Simulation summary

Formula	Space group	System	Theory	Result
SbNiF6	R-3	at 4.5 GPa	BLYP+SOC	net magnetic moment μ 0.2 μB/atom
Co1 Pt3	P4/mmm	-	PBEsol	incompressibility 270 GPa